{"compound": "germania", "space_group": "C2/c, No. 15", "method": "HSE06", "calculated minimum direct band gap [eV]": 5.12, "experiment": "GeO2 (rutile, P42/mnm): band gap 4.68 eV"}
{"compound": "Ba6V4SeS15", "space_group": "Cc", "method": "HSE06", "calculated minimum direct band gap [eV]": 2.46}